PBEsol predicts that Pd₄Bi₃ in I4/mmm, #139 has an elastic constant C33 of 162.7 GPa, an elastic constant C44 of 26.60 GPa, a Poisson's ratio (Hill average) of 0.396, a longitudinal speed of sound in a polycrystal of 3.476 km/s, a transverse speed of sound in a polycrystal of 1.441 km/s and an elastic Debye temperature of 180.2 K.
vdW-DF3-opt2 gives the (101̄0) CaCuSn surface in P6̄2m, #189 (19.1 Å thick film) a work function of 3.28 eV.